Computed values

The (10-11) surface of AlCu (space group R-3m) (7.2 Å film) was studied in r²SCAN, where its calculated band gap equals 0.00 eV. In the lab, bulk AlCu (C2/m) shows a band gap of 0 eV (metallic, no gap).

Within HSE06@PBE, ZrSnGeSiO8 (space group I-4) is found to have a calculated band gap of 4.53 eV.

A sheet of WMoTe4 (space group Cm) (1 layer) was studied in rev-vdW-DF2, where its calculated band gap equals 1.15 eV.

Within GGA-PBE, LuAu2In (space group Fm-3m) is found to have a calculated band gap of 0.00 eV.

Within HSE03, orthorhombic ReS3TeV (space group Pmn21) is found to have a calculated band gap of 0.59 eV.

a (100)-oriented rutile O2Ti surface (space group P42/mnm) (t_film = 9.2 Å) was studied in HSEsol, where its calculated band gap equals 3.97 eV. As measured, bulk O2Ti (rutile, P42/mnm) has a band gap of 3.1 eV (bulk).

a (100)-oriented orthorhombic GaLiSSe surface (space group Pmn21) (t_film = 7.8 Å) was studied in HSE06@PBE, where its calculated band gap equals 3.12 eV.

B-O5Ta2 (space group C2/c) was studied in SCAN, where its calculated band gap equals 3.55 eV. Measurements on O5Ta2 (phase not stated) find a band gap of 4.0 eV (n-type).